DFT results

Formula	Symmetry	System	measured	Theory	Result
MgSiO3	Pbca	-	band gap = 8.8 eV (enstatite, 300 K, normal-incidence specular reflectance)	HSE06	calculated band gap 6.77 eV
SnGe9	I-4, #82	(001) face	-	r²SCAN+rVV10	surface energy γ 1.24 J/m2
Sn8CuSrBa6O24	Cm, #8	-	-	r²SCANh	E_form -2.29 eV per atom
dysprosia	P-3m1, #164	-	-	r²SCAN+rVV10	area fraction of {0001} facets in the Wulff shape 19 %